At the DFT (PBEsol) level, Y2ScInN4 [Pmmm] (on the lattice of Y2ScGaN4) shows an average electron effective mass of 0.22 m₀.

According to DFT (PBEsol), Ca3Fe2O4Cl2 [I4/mmm] (remark: without LO-TO splitting) has an ω_max(Γ) of 571 cm⁻¹.

At the DFT (PBEsol) level, Ca4PdSe6 [R-3c] (remark: doubtful) shows a VRH Poisson's ratio of 0.359, an isotropic aggregate V_S of 1.622 km/s and a Debye temperature from elastic wave velocities of 189.0 K.

At the TM level, Zr4RuSi4 [C2/m] (+3.6% shear strain between [010] and [001]) shows a DOS near E_F (about ±0.2 eV) of 0.470 states/eV per atom.